Simulation summary

ωB97M-V without VV10//ωB97X-D3(BJ) run on gaseous H2S, name: hydrogen sulfide (remark: not checked against measurements) finished: isotropic static electronic polarizability = 3.68 Å^3
ωB97M-V without VV10//ωB97X-D3(BJ) run on gaseous BCl2(dmae), name: dichloro(2-dimethylaminoethoxy)borane (remark: not checked against measurements) finished: isotropic static electronic polarizability = 14.8 Å^3